NbTa3C2N2 [Pmm2, no. 25] | rVV10 | calculated bandgap energy 0.00 eV
MgPb2S3 [P-3m1, no. 164] | rev-vdW-DF2 | directional harmonic mean hole mass ⟨1/m_h*⟩⁻¹ 0.235 m_e | Voigt–Reuss–Hill shear modulus 32.39 GPa | E_VRH 83.07 GPa | C11 97.12 GPa | C12 41.39 GPa
BaGeP2 [I-42d, no. 122] | SCAN0 | calculated minimum direct band gap 2.203 eV
Zr2Hf [P6/mmm, no. 191], -0.5% equibiaxial strain in (0001) | SevenNet-l3i5 (machine-learned potential) (remark: without LO-TO splitting) | highest optical phonon frequency at Γ 161 cm^-1
HfZrO4 [P-4m2], +1.5% shear strain between [001] and [110] | DFT (PBEsol) (remark: without LO-TO splitting) | highest optical phonon frequency at Γ 656 cm^-1
VCu2KO4 [I-42m, no. 121] | DFT (PBEsol) | E_f -1.53 eV/atom
In2Ni [P4/mmm, no. 123] | HSE06 hybrid DFT (remark: doubtful: it includes the strain energy of another functional's geometry) | E_f -0.18 eV/atom
ScAsS2 [C2/c, no. 15] | OFR2 | electronic density of states near the Fermi level (within about 0.2 eV) 0.215 states/eV per atom
GaIn3Sc3N7 [R3m, no. 160], +1% equibiaxial strain in (0001) | DFT (PBEsol) (remark: doubtful) | average ε_∞ 10.35 | n_∞ (orientational average) 3.217
CoMgGe [P4/nmm, no. 129], +1.5% equibiaxial strain in (001) | PET-OMAD-S (machine-learned potential) | min. optical phonon freq. at Γ (imag. as negative) 138.0 cm^-1
CsMg4PAs2 [P4/mmm] | optPBE-vdW | E_f -0.75 eV/atom
IrNbTaTi [F-43m, no. 216], -1.5% equibiaxial strain in (001) | r2SCAN meta-GGA (remark: without LO-TO splitting) | highest optical phonon frequency at Γ 266 cm^-1
AuBa2P [R3m, no. 160] | DFT-LDA (remark: doubtful: it includes the strain energy of another functional's geometry) | E_f -0.76 eV/atom
ZnMgSeS [P1, no. 1] | HSE06 hybrid DFT | calculated bandgap energy 2.93 eV
ZnHgSe2 [Pmc2_1, no. 26] | r2SCAN meta-GGA | electron band mass 0.05 m_e
B8 barium oxide, -1% equibiaxial strain in (10-10) | B3PW91 | calculated minimum direct band gap 4.198 eV [lab value: unstrained BaO (NaCl type, Fm-3m): smallest direct gap = 3.98 eV (single crystal, 2 K, direct gap at X point)]